Simulation summary

formula; space group; functional; remark; result
ZnFe2(SO4)4·14H2O; P-1; r2SCAN+U+rVV10; -; "d_NN(H–O) 0.97 Å; d_NN(S–O) 1.46 Å; d_NN(Fe–O) 1.96 Å; d_NN(Zn–O) 2.06 Å"
Ni4GeVO8; I-4m2; HSE; -; calculated direct gap E_g^dir 2.76 eV
BaInGe; P6_3/mmc; r²SCAN; -; "magnitude of e²qQ/h at the Ge site 11.7 MHz; highest nuclear quadrupole resonance frequency of germanium 1.96 MHz"
V6WFe; Amm2; r²SCAN; -; "d_NN(V–Fe) 2.54 Å; nearest-neighbour spacing d(V–V) 2.54 Å; d_NN(V–W) 2.57 Å"
Mn2Fe4Al2C; P4/mmm; r²SCAN; -; "electric field gradient (EFG) V_zz at manganese nuclei -7.59 ×10²¹ V/m²; quadrupole asymmetry parameter for manganese 0.05; magnitude of e²qQ/h at the Mn site 60.5 MHz; highest nuclear quadrupole resonance frequency of manganese 18.1 MHz; electric field gradient (EFG) V_zz at aluminum nuclei 0.13 ×10²¹ V/m²; quadrupole asymmetry parameter for aluminum 0.00"
Hf6AuAs2; P-62m; r²SCAN; -; E_form -0.68 eV atom⁻¹
BaCaGe; P4/nmm; r²SCAN; -; "ratio of bulk to shear moduli (K/G) 1.83; longitudinal sound velocity v_L 3.66 km/s; speed of sound (transverse waves) 2.06 km/s; average sound speed v_avg 2.29 km/s; T_Debye 210 K; κ_L,min 0.41 W/m-K"
Ba4Nd2Cu2O9; P-4n2; HSE; 4f levels left out; calculated direct gap E_g^dir 3.61 eV
ordered Ba0.5Ca0.5Ga; Pnma; r²SCAN; -; "Re(ε) at 633 nm 2.9; Im(ε) at 633 nm 20"
CuMgZn2S4; I-42m; r²SCAN; -; "copper 3d density of states at the Fermi energy per eV per copper atom 1.74; zinc 3d density of states at the Fermi energy per eV per zinc atom 0.049; sulfur 3p density of states at the Fermi energy per eV per sulfur atom 0.76"
Zn5Ga4Al2; C2/m; r²SCAN; -; "imaginary part of the dielectric constant due to interband transitions at 0.5 eV 158; imaginary part of the dielectric constant due to interband transitions at 0.75 eV 136; imaginary part of the dielectric constant due to interband transitions at 1 eV 98; imaginary part of the dielectric constant due to interband transitions at 1.25 eV 79; imaginary part of the dielectric constant due to interband transitions at 1.5 eV 56; imaginary part of the dielectric constant due to interband transitions at 2 eV 30"
MgSbS2Br; C2/m; r2SCAN+rVV10; -; "effective mass of holes in the b direction 1.7 m₀; hole effective mass along [001] 2.1 m₀; hole effective mass along [100] 3.4 m₀"